Computed values

CdZn$_{7}$Se$_{8}$(210) (space group #216), terminated by 2 Se (out of 3 Se), with 4 Zn beneath, from the bulk band edges by DFT (r2SCAN) → VBM depth below vacuum 6.44 eV